r2SCAN predicts that W on In's site with added H near the interface of amorphous Al2O3 on amorphous In3GaZn2O8 (0.3 Å into the amorphous In3GaZn2O8 from interface 1) (remark: one site in one model; not checked against measurements) has a hydrogen binding energy (positive when bound, relative to the free atom) for a charge-conserving reaction at q = +3 of 1.52 eV, a hydrogen binding energy (positive when bound, relative to the free atom) for a charge-conserving reaction at q = +2 of 2.53 eV, a H binding energy with EF at the valence band edge of a-In₃GaZn₂O₈ (free-atom reference, positive = bound) of 3.32 eV, an Eb(H) at EF = midgap of a-In₃GaZn₂O₈ (vs. free H atom, Eb > 0 means bound) of 2.73 eV and an Eb(H) at EF = EC of a-In₃GaZn₂O₈ (vs. free H atom, Eb > 0 means bound) of 2.14 eV.
HSE06 on r2SCAN geometries gives an excess Ru atom in non-crystalline Zn₂SiO₄ (EF − E_VBM = Eg/2) (remark: not checked against measurements; a learned potential made the glass) an energetically favoured charge state of 3 e.
r2SCAN ΔSCF on HSE06 geometries gives a Ge atom (bonded to 3 Si at 2.38 to 2.39 Å and 1 Ge at 2.45 Å; 2.5 Å into the Si0.5Ge0.5 from the interface) in a stack of SiO₂/Si₀.₅Ge₀.₅(001) stack (unstrained substrate) (remark: atoms' shifts narrowly missed their lab check; one small model of the interface; the alloy is an ordered stand-in) a Ge 2p binding energy shift relative to the average inside the Si₀.₅Ge₀.₅ layer of -0.16 eV.
DD-RSH-CAM gives Rh_{Ga} in β-Ga₂O₃ in C2/m, no. 12 (Wyckoff letter i, multiplicity 4, bonded to 6 O, mean bond length 2.00 Å) a distance between Rh and its nearest neighbor O in the +2 charge state of 1.89 Å, an off-center distance of the Rh dopant, charge state +2 of 0.06 Å, a distance between Rh and its nearest neighbor O in the +1 charge state of 1.92 Å, an off-center distance of the Rh dopant, charge state +1 of 0.06 Å, a distance between Rh and its nearest neighbor O in the 0 charge state of 2.01 Å and an off-center distance of the Rh dopant, charge state 0 of 0.09 Å.
DD-PBE0 on HSE06 geometries gives the Fe_{Ga}–Hᵢ pair in hexagonal GaN (charge +1, spin 5/2, about C3v symmetry, nucleus: Ga with 4 N at 1.90 to 2.01 Å and 1 Fe at 2.65 Å, 2.65 Å from the atom with the most spin, mean of 3 alike) a net spin within the atom's Voronoi cell of 0.003 electrons.
PBEsol predicts that Sc/Ta co-substituted Pca2₁ Hf₀.₅Zr₀.₅O₂ (Sc on 6.25% of cation sites, Ta on 6.25% of cation sites) (stress-free cell, one SQS of composition Hf₁₄Zr₁₄Sc₂Ta₂O₆₄, uniform +P to -P reversal, polar ↔ spacer layers) (remark: the same calculation in r2SCAN+rVV10 missed its lab check; another path to the same state is lower; real films switch at far lower fields) has an intrinsic Ec from the steepest slope of the path (forward) of 15.3 MV/cm and an intrinsic coercive field from max. dE/dP along the path, backward switching of 15.2 MV/cm.
r2SCAN gives a peroxide defect formed by hole self-trapping (charge state +2) in a-InGaZnO₄ (cooling rate 270 K/ps) (charge +2, as a peroxide ion, with O bonded to In at 2.21 Å, In at 2.24 Å, and O bonded to Zn at 2.10 Å, In at 2.34 Å, In at 2.47 Å) (remark: a learned potential made the glass; the holes would rather be in the valence band) a distance between the two bonded oxygen atoms of 1.520 Å, a highest harmonic vibrational frequency of the defect atoms (host fixed) of 808 1/cm and an avg. Bader charge per atom of that O of -0.71 e.
r2SCAN predicts that Sn-substituted InGaZnO₄ (R3m, 11.1% of the Ga sublattice, 1.4×10²¹ cm⁻³) (crystalline, separate Ga and Zn layers, periodic dopants (q = 0), undoped r2SCAN cell, w/o SOC) (remark: the same calculation in HSE06 missed its lab check) has an electron optical mass parallel to c for the rigid-band host at equal carrier concentration of 0.519 m_e and an in-plane (⊥ c) electron optical mass for the rigid-band host at equal carrier concentration of 0.444 m_e.
RPBE//rev-vdW-DF2 predicts that adsorbed Si₂H₆ on tetragonal MoSi₂(112) (Si termination, 12.1 O/nm² preadsorbed) (supercell area of 1.24 nm²) (remark: the same calculation in rev-vdW-DF2 missed its lab check on clean surfaces; the surface itself rearranges; the layer has a lower arrangement that the search missed; may include a further rebuilding of the surface; it binds differently on the clean surface) has an adsorption energy relative to that on the clean surface (positive = destabilized) of -0.11 eV.
RPBE//rev-vdW-DF2 predicts that C₂H₆ adsorbed on Al₃Sc(111) exposing both Al and Sc atoms (remark: the same calculation in rev-vdW-DF2 missed its lab check) has an adsorption energy (negative values indicate binding) of 0.12 eV and a reaction energy of formation from gaseous CH₄ and gaseous H₂ of 0.94 eV.
r2SCAN predicts that Si on Zn's site next to Sn on Zn's site in wurtzite ZnO in P63mc (charge +2) has a net atomic charge from Bader analysis for one O atom 1.3 Å from the center of the defect of -1.51 e, a net atomic charge from Bader analysis for one O atom 1.9 Å from the center of the defect of -1.50 e, an avg. Bader charge (2 O sites, 2.7 Å from defect center) of -1.28 e, an avg. Bader charge (2 Zn sites, 2.7 Å from defect center) of 1.27 e, an avg. Bader charge (2 Zn sites, 2.9 Å from defect center) of 1.28 e and an avg. Bader charge (2 O sites, 2.9 Å from defect center) of -1.48 e.
PBE0-D3(BJ)/SMD//B3LYP-D4 gives the aqueous cleavage of the Si-Br bond of SiH(SiH3)2-Br (a cluster model of silicon after a halogen's etch) by acid hydrolysis with H3O⁺ (3 further explicit waters, etchant at 1 mol/L, associative path) (remark: this method missed its lab check; the change with temperature is unreliable; probably too high, as the hydronium must stay beside the bond) a log10 of the pseudo-first-order Eyring rate constant per bond in s⁻¹ at 80 °C and 1 mol/L etchant of 2.7 and a log10 of the pseudo-first-order Eyring rate constant per bond in s⁻¹ at 160 °C and 1 mol/L etchant of 2.6.
r2SCAN gives an O atom (bonded to 4 In; 3.46 Å from the defect) at interstitial H (charge +1; as a hydroxyl; nearest metals In at 2.6 Å, In at 2.6 Å, In at 2.7 Å, In at 3.1 Å and In at 3.3 Å) in amorphous In2O3 (remark: such values missed their lab check; a learned potential made the glass; the sign means little, as η is near 1) a ¹⁷O QCC (C_Q) of -1.87 MHz and a ηQ of 0.98.
ωB97M-V//ωB97X-D3(BJ) gives the gas-phase dissociative electron attachment e⁻ + SiF(NH2)3 → Si(NH2)3 + F⁻ (remark: not checked against measurements) a thermochemical threshold Eth(0 K) of 3.75 eV.
r2SCAN+SOC + Boltzmann transport with a constant relaxation time gives LiRh3 in Imm2 (r2SCAN structure, axes a < c < b) (remark: the same calculation in r2SCAN missed its lab check on Hall coefficients for a constant mean free path; so anisotropic that a polycrystal's value can lie far from the mean) an ordinary low-field Hall coefficient RH for B ∥ a at 295 K (negative for electrons) of 0.589 ×10⁻¹⁰ m³/C, a weak-field ordinary Hall coefficient at 295 K with the magnetic field along the b axis of 0.912 ×10⁻¹⁰ m³/C, a low-field ordinary Hall coefficient RH at 295 K for B ∥ c of 1.25 ×10⁻¹⁰ m³/C and a directionally averaged low-field Hall coefficient R0 at T = 295 K of 0.916 ×10⁻¹⁰ m³/C.
r2SCAN molecular dynamics gives one impact of a neutral 5 eV Cl atom on p(2×2) asymmetric-dimer model of clean Si(100) (perpendicular impact on a slab at 0 K, lateral offsets of 1.79 Å from an uppermost Si and 0.84 Å from Si lying 1.4 Å below the top, depth positive below the highest host atom) (remark: one trajectory, not a mean) an E_kin,proj(t = 59.3 fs) of 2.36 eV, an E_kin,proj(t = 80.6 fs) of 1.45 eV, an E_kin,proj(t = 109.8 fs) of 0.40 eV, an E_kin,proj(t = 151.8 fs) of 0.34 eV, an E_kin,proj(t = 193.8 fs) of 0.43 eV and an E_kin,proj(t = 235.8 fs) of 0.39 eV.